Task: estimate the r²SCAN+U result for SrMg30FeO32 (space group P4/mmm).
Answer: bulk modulus B$_{0}$ 162 GPa

Task: estimate the DFT-r2SCAN result for FePSe (space group Pmn2$_{1}$).
Answer: average net Bader charge per Fe atom 0.55 e, average net Bader charge per P atom -0.16 e and average net Bader charge per Se atom -0.39 e

Q: What does r²SCAN+rVV10 give for C16H9N3O2 (space group Cc)?
A: The C–H nearest-neighbor distance is 1.08 Å, the C–O nearest-neighbor distance is 1.22 Å, the smallest nitrogen–nitrogen separation d$_{min}$ is 1.30 Å, the C–N nearest-neighbor distance is 1.35 Å and the smallest carbon–carbon separation d$_{min}$ is 1.38 Å.

Q: What does DFT-r2SCAN give for CrRh$_{4}$AuGa$_{2}$ (space group P4/mmm)?
A: The bulk modulus B$_{0}$ is 207 GPa.

Q: What does DFT-r2SCAN give for Ti$_{5}$FeSb$_{2}$ (space group I4/mcm)?
A: The E$_{form}$ is -0.44 eV per atom.

Task: estimate the r²SCAN+U result for FrCuFeF6 (space group P1).
Answer: electron effective mass m$_{n}$* (density of states) 16 m_0, effective density of states in the conduction band at 300 K 1.6e+21 cm⁻³, energy separation to the next conduction band of the same spin 0.30 eV, valence band DOS mass 17 m_0, effective density of states at the valence band edge at 300 K 1.8e+21 cm⁻³ and spacing between the uppermost valence band and the next one of like spin 0.01 eV

Task: estimate the r²SCAN+U+rVV10 result for K$_{3}$Mn$_{2}$GeCl$_{9}$ (space group P$\bar{3}$m1).
Answer: hole effective mass in the ab plane 0.91 m_0 and c-axis hole mass m$_{h}$,c 5.5 m_0

Task: estimate the DFT-r2SCAN result for Y$_{5}$IrZn$_{4}$ (space group P4/mmm).
Answer: density of states at the Fermi level with spin-orbit coupling 0.74 per eV per atom and spin-orbit-corrected cohesive energy E$_{coh}$ 3.76 eV per atom

Q: What does r²SCAN+U+rVV10 give for Cs$_{3}$Ag$_{2}$VCl$_{9}$ (space group P$\bar{3}$m1)?
A: The net magnetic moment μ is 0.00 Bohr magnetons per atom.

Task: estimate the DFT-r2SCAN result for Sr$_{3}$CaRh (space group Ima2).
Answer: absorptive part of the interband relative permittivity at 0.5 eV 53, absorptive part of the interband relative permittivity at 0.75 eV 46, absorptive part of the interband relative permittivity at 1 eV 31, absorptive part of the interband relative permittivity at 1.25 eV 17, absorptive part of the interband relative permittivity at 1.5 eV 12 and absorptive part of the interband relative permittivity at 2 eV 7.5

Q: What does DFT-r2SCAN give for Y$_{2}$Zn$_{17}$ (space group R$\bar{3}$m)?
A: The wavelength of the reflectance dip is 610 nm and the minimum reflectance of the dip is 58 %.

Task: estimate the DFT-r2SCAN result for CrFeIr$_{6}$ (space group P4/mmm).
Answer: Cr-3d N(E$_{F}$) per eV per Cr atom 0.89, Fe-3d N(E$_{F}$) per eV per Fe atom 0.60 and Ir-5d N(E$_{F}$) per eV per Ir atom 0.71

Task: estimate the r²SCAN+rVV10 shifted to the HSE06 gap result for (C$_{6}$H$_{8}$N$_{4}$)I$_{2}$ (space group C2/m).
Answer: refractive index for 589 nm light polarised at an angle of 24° to the a-axis 1.73, principal refractive index at 589 nm (axis inclined 42° to c) 2.03 and n (E ∥ b, λ = 589 nm) 2.04

Q: What does r²SCAN+rVV10 give for C$_{20}$H$_{17}$F$_{5}$N$_{2}$O$_{2}$ (space group P1)?
A: The stiffness matrix element C$_{45}$ is -1.3 GPa, the stiffness matrix element C$_{46}$ is 1.0 GPa and the stiffness matrix element C$_{56}$ is 0.6 GPa.

Task: estimate the r²SCAN+rVV10 result for C$_{14}$H$_{10}$Cl$_{2}$Cu$_{2}$N$_{4}$ (space group P2$_{1}$/c).
Answer: 3d orbital population per Cu atom (occupied states) 9.6, barycentre of the filled part of the Cu 3d band referenced to the valence band edge E$_{v}$ -0.93 eV, 2p orbital population per C atom (occupied states) 2.6, barycentre of the filled part of the C 2p band referenced to the valence band edge E$_{v}$ -6.19 eV, 2p orbital population per N atom (occupied states) 3.1 and barycentre of the filled part of the N 2p band referenced to the valence band edge E$_{v}$ -5.96 eV

Task: estimate the DFT-r2SCAN result for Nb$_{14}$VGa (space group P4/mmm).
Answer: 4p orbital population per Ga atom (occupied states) 2.3 and occupied Ga 4p band centre relative to E$_{F}$ -2.71 eV

Task: estimate the DFT-r2SCAN result for Y$_{2}$Pd$_{3}$In$_{5}$ (space group Cmc2$_{1}$).
Answer: V/N 21.5 Å³/atom

Q: What does DFT-r2SCAN give for NbV$_{2}$Sn (space group P4/mmm)?
A: The absorptive part of the interband relative permittivity at 0.5 eV is 23, the absorptive part of the interband relative permittivity at 0.75 eV is 31, the absorptive part of the interband relative permittivity at 1 eV is 31, the absorptive part of the interband relative permittivity at 1.25 eV is 28, the absorptive part of the interband relative permittivity at 1.5 eV is 32 and the absorptive part of the interband relative permittivity at 2 eV is 30.

Q: What does r²SCAN+rVV10 give for C$_{4}$H$_{13}$NO$_{6}$P$_{2}$Zn (space group P$\bar{1}$)?
A: The hole effective mass along a is 1.7 m_0.

Task: estimate the r²SCAN+rVV10 result for C$_{2}$H$_{10}$K$_{4}$N$_{2}$OPbSe$_{4}$ (space group P$\bar{1}$).
Answer: 1s orbital population per H atom (occupied states) 0.6, barycentre of the filled part of the H 1s band referenced to the valence band edge E$_{v}$ -6.33 eV, 4p orbital population per Se atom (occupied states) 4.9 and barycentre of the filled part of the Se 4p band referenced to the valence band edge E$_{v}$ -0.84 eV

Q: What does DFT-r2SCAN give for ScRh$_{3}$B$_{4}$ (space group P6$_{3}$/m)?
A: The E$_{form}$ is -0.65 eV per atom.

Q: What does r²SCAN+U give for Ba$_{2}$CoRhO$_{6}$ (space group I4/mmm)?
A: The volume-specific absorption cross-section σ$_{abs}$/V of a small sphere in H₂O (400–700 nm) is 17 μm²/μm³ and the volume-specific absorption cross-section σ$_{abs}$/V of a small sphere in H₂O (700–1350 nm) is 5.6 μm²/μm³.

Task: estimate the DFT-r2SCAN result for Ag$_{2}$Cr$_{2}$PS$_{6}$ (space group C2/m).
Answer: V$_{zz}$ at the Ag nucleus -17.6 ×10²¹ V/m², EFG asymmetry parameter η at the Ag site 0.12, V$_{zz}$ at the Cr nucleus 2.04 ×10²¹ V/m², EFG asymmetry parameter η at the Cr site 0.46, magnitude of the Cr quadrupole coupling constant 7.41 MHz and highest NQR transition frequency for Cr 3.84 MHz

Task: estimate the DFT-HSE06 result for ZnIn$_{2}$Po$_{4}$ (space group I$\bar{4}$).
Answer: calculated E$_{g}$ 0.60 eV

Q: What does r²SCAN+rVV10 shifted to the HSE06 gap give for Cd(BrO3)2·2H2O (space group P212121)?
A: The direct absorption onset at α = 1 μm⁻¹ is 5.92 eV, the calculated energy difference ΔE (absorption onset minus band gap) is 0.03 eV, the direct absorption onset at α = 10 μm⁻¹ is 6.14 eV, the direct absorption coefficient at 589 nm is 0.00 per μm and the ideal solar conversion efficiency of a 0.5 micron thick PV cell without phonon-assisted absorption is 0.0 %.

Task: estimate the r²SCAN+rVV10 result for La$_{3}$GeP (space group Pmmn).
Answer: stiffness matrix element C$_{44}$ 14.2 GPa, stiffness matrix element C$_{55}$ 36.9 GPa and stiffness matrix element C$_{66}$ 32.5 GPa

Task: estimate the DFT-r2SCAN result for HfPt9Ga2 (space group P4/mmm).
Answer: average net Bader charge per Hf atom 2.00 e, average net Bader charge per Pt atom -0.44 e and average net Bader charge per Ga atom 0.97 e

Q: What does DFT-r2SCAN give for La$_{2}$Mg$_{4}$RuPd (space group Amm2)?
A: The absorptive part of the interband relative permittivity at 3 eV is 9.4 and the absorptive part of the interband relative permittivity at 5 eV is 4.7.

Task: estimate the DFT-r2SCAN result for Ba$_{2}$Ag$_{3}$Al$_{4}$Ge (space group P$\bar{4}$m2).
Answer: E$_{form}$ -0.26 eV per atom

Q: What does DFT-r2SCAN give for Nb$_{3}$SeS$_{3}$ (space group P6$_{3}$/m)?
A: The absorptive part ε$_{2}$ of the interband dielectric function averaged from 800 to 2500 nm is 8.6.

Q: What does DFT-r2SCAN give for Ba$_{3}$O(CO$_{4}$) (space group I4/mcm)?
A: The conduction-band effective mass parallel to the ab plane is 1.0 m_0 and the c-axis electron effective mass is 0.52 m_0.

Task: estimate the DFT-r2SCAN result for Dy$_{6}$Zn$_{23}$ (space group Fm$\bar{3}$m).
Answer: stiffness matrix element C$_{11}$ 135 GPa, stiffness matrix element C$_{12}$ 61.5 GPa and stiffness matrix element C$_{44}$ 59.1 GPa